First-principles data

We ran r2SCAN + SOC on Sr3P2 (strontium phosphide) (space group Ia-3) and found that its band gap Eg including spin-orbit coupling (r2SCAN) is 1.73 eV.

When AgGa3As2Se2 (space group P-4m2) is calculated with r2SCAN meta-GGA, the E(VB) − E(VB−1) is 0.00 eV.

We ran r2SCAN+U on K4AcPu3O12 (space group C2/m) and found that its Pu–O nearest-neighbor distance is 1.94 Å, its Ac–O nearest-neighbor distance is 2.41 Å and its K–O nearest-neighbor distance is 2.86 Å.

We ran r2SCAN meta-GGA on Ta4AlC2As (space group P-6m2) and found that its atomic volume is 14 Å^3/atom.

When SrZn2 (space group P6/mmm) is calculated with r2SCAN meta-GGA, the mean Bader atomic volume of strontium is 20.7 Å3 and the mean Bader atomic volume of zinc is 27.1 Å3.

When Ag2BiAsS4 (space group Imma) is calculated with r2SCAN meta-GGA, the band center ε_4s − E_VBM of occupied As states is -10.73 eV, the per-atom electron population of the occupied As(4p) states is 2.5, the per-atom electron population of the occupied S(3p) states is 4.7 and the band center ε_3p − E_VBM of occupied S states is -3.54 eV.

Measurements on TiS2 (P-3m1) find a density of 3.21 g/cm³ (polycrystal). When TiS2 (titanium(IV) sulfide) (space group R-3m) is calculated with r2SCAN+rVV10 (remark: elastically unstable), the crystal density is 2.93 g cm⁻³.

When Y3Fe8Al (space group R3m) is calculated with r2SCAN meta-GGA, the maximum ρλ over the transport axes is 73.6 ×10⁻¹⁶ Ω m².

When La6Sn2NF (space group Fm-3m) is calculated with r2SCAN+rVV10, the volume-normalised absorption cross-section of a small spherical particle in water over 400–700 nm is 20 μm²/μm³ and the volume-normalised absorption cross-section of a small spherical particle in water over 700–1350 nm is 8.4 μm²/μm³.

When BaAl2Br8 (space group P2/c) is calculated with r2SCAN+rVV10 shifted to the HSE06 gap, the refractive index n (λ → ∞) is 1.75, the optical dielectric constant is 3.08, the refractive index at a wavelength of 589 nm is 1.79, the Δn(λ → ∞) is 0.005, the Δn at 589 nm is 0.006 and the constringence is 36.

When Zr6FeAs2 (space group P-62m) is calculated with r2SCAN meta-GGA, the heat of formation is -0.7 eV atom⁻¹.

We ran r2SCAN+rVV10 on PuIn2Bi (space group P4/mmm) and found that its calculated band-gap energy (incl. SOC) is 0.00 eV.